Q: What does WC give for a neutral Pb vacancy (site 4 of 4) in Pb7HgTe8 (space group Pmmm) (32-atom cell, from the pure elements) (remark: doubtful: it includes the strain energy of another functional's geometry)?
A: The formation energy is 2.23 eV.

Task: estimate the DFT-PBEsol result for a neutral missing tin atom (site 3 of 5) in La3ScSn12 (space group P4/mmm, tetragonal) (32-atom cell, from the pure elements).
Answer: formation energy 1.05 eV

Task: estimate the SCAN result for a neutral As vacancy in CaAsP2 (space group P-1) (32-atom cell, from the pure elements) (remark: doubtful: it includes the strain energy of another functional's geometry).
Answer: formation energy 1.23 eV

Task: estimate the hybrid DFT (HSE06) result for a neutral missing aluminum atom (next to 4 Pt) in Al3CuPt2 (space group P-4m2, tetragonal) (24-atom cell, from the pure elements) (remark: doubtful: it includes the strain energy of another functional's geometry).
Answer: formation energy 2.51 eV

Task: estimate the DFT-PBEsol result for a neutral missing yttrium atom (site 1 of 2) in N2SSnY4 (space group P-6m2, hexagonal) (32-atom cell, from the pure elements).
Answer: formation energy 3.60 eV

Task: estimate the r²SCAN+SOC result for neutral molybdenum on the sulfur site (next to 2 Mo and 1 W) in a sheet of MoS6WZr (27-atom cell, from the pure elements).
Answer: formation energy 3.59 eV

Task: estimate the hybrid DFT (HSE06) result for a neutral missing magnesium atom in GaMgPd2 (space group P4/mmm, tetragonal) (32-atom cell, from the pure elements) (remark: doubtful: it includes the strain energy of another functional's geometry).
Answer: formation energy 1.81 eV

Task: estimate the DFT (r2SCAN) result for neutral titanium on the zirconium site (site 2 of 2) in N6NbTi3Zr2 (space group Pmm2, orthorhombic) (48-atom cell, from the pure elements).
Answer: formation energy -0.23 eV

Q: What does PET-OMat-S (machine-learned potential) give for neutral selenium on the tellurium site (site 5 of 5) in ordered GeS0.125Se0.25Te0.625 (space group Pm, monoclinic) (32-atom cell, from the pure elements)?
A: The formation energy is -0.22 eV.

Q: What does BEEF-vdW give for a neutral Ni vacancy in ScNi2Si (space group P63/mmc) (32-atom cell, from the pure elements) (remark: doubtful: it includes the strain energy of another functional's geometry)?
A: The formation energy is 1.48 eV.

Task: estimate the hybrid DFT (HSE06) result for a neutral Pd vacancy (next to 2 Si) in Pd5Si (space group Cmcm) (36-atom cell, Pd-rich) (remark: doubtful: it includes the strain energy of another functional's geometry).
Answer: formation energy 1.97 eV

Task: estimate the SevenNet-l3i5 (machine-learned potential) result for neutral germanium on the carbon site (next to 4 Ge) in ordered Sn0.5Ge2.5C (space group P1, triclinic) (32-atom cell, from the pure elements) (remark: doubtful: it relaxed to a cell whose proportions differ from the given one's by over 8%).
Answer: formation energy -0.96 eV

Q: What does PET-OMAD-S (machine-learned potential) give for a neutral boron interstitial defect in ordered Hf0.5Zr2Ti0.5Si2 (space group P4/m, tetragonal) (30-atom cell, from the pure elements)?
A: The formation energy is -0.70 eV.

Q: What does hybrid DFT (HSE06) give for a neutral missing germanium atom (site 6 of 8) in Ge8Si3Sn (space group Cm, monoclinic) (24-atom cell, from the pure elements) (remark: doubtful: it includes the strain energy of another functional's geometry)?
A: The formation energy is 2.74 eV.

Q: What does PET-MAD-S 1.6 (machine-learned potential) give for neutral calcium on the gold site in AuCaF4 (space group I4/mcm, tetragonal) (24-atom cell, from the pure elements)?
A: The formation energy is -9.50 eV.

Task: estimate the hybrid DFT (HSE06) result for a neutral Ti vacancy (8-fold site) in Ti5Rh3 (space group P63/mcm) (32-atom cell, Ti-rich) (remark: doubtful: it includes the strain energy of another functional's geometry).
Answer: formation energy 0.86 eV